Simulation summary

Ni$_{23}$B$_{6}$ in Fm$\bar{3}$m, #225; DFT-r2SCAN; volume scaling exponent of the magnetic moment 2.21; B 238 GPa
TlLaCdBr6 in P-31c; r2SCAN+rVV10; number of electrons in occupied 6s states per Tl atom 2.0; band center ε_6s − E$_{VBM}$ of occupied Tl states -3.21 eV; number of electrons in occupied 6p states per Tl atom 0.8; number of electrons in occupied 5d states per La atom 1.6; number of electrons in occupied 4f states per La atom 0.2; band center ε_4f − E$_{VBM}$ of occupied La states -1.24 eV
Mg$_{4}$Pd$_{5}$Bi in P4/mmm, #123; DFT-r2SCAN; spectral width of the hyperbolic regime 0.00 eV; average imaginary part of the interband relative permittivity (800–2500 nm) 31
SrPd$_{2}$Al$_{2}$ in P4/nmm, #129; DFT-r2SCAN; average Bader charge of Sr 1.39 e; average Bader charge of Pd -2.09 e; average Bader charge of Al 1.39 e